## BiSBr (space group #11)
LDA results
lowest optical phonon frequency at Γ (imaginary shown as negative): 25.11 1/cm

## Sn2PtS4Se2 (space group #12), +1% biaxial strain in the (100) plane, other dimensions held
r2SCAN+D3(BJ) results
lowest optical phonon frequency at Γ (imaginary shown as negative): 57.31 1/cm

## RbLiCl2 (space group #129), +2.4% uniaxial strain along [001], other dimensions held
PBEsol results
lowest optical phonon frequency at Γ (imaginary shown as negative): 38.32 1/cm
relative permittivity ε_r (electronic contribution, averaged over directions): 2.588
long-wavelength index of refraction (isotropic average): 1.609
birefringence Δn (n_e − n_o): -0.023

## WSCl4 (space group #2)
PET-OMAD-S+D3(BJ) (machine-learned potential) results
lowest optical phonon frequency at Γ (imaginary shown as negative): 47.52 1/cm